Computed values

compound; system; method; remark; Al-F bond length (min) [Å]; largest bond length d(Al–F) [Å]; distance from surface Al to the bonded Cl atom of the adsorbate [Å]
fluorinated α-Al2O3(1-102), with 8.2 terminal F and 8.2 bridging F per nm²; "surface Al atom (bonded to 3 F, and to Cl of the adsorbate; 0.4 Å above the adsorbate-free surface's top heavy atom) beside reacted HfCl4 (split into Cl3Hf (on F) and Cl (on Al)), coverage 0.82 per nm²"; r2SCAN+rVV10; "the surface is metastable, as it has a lower form; other products may be lower"; 1.63; 1.90; 2.04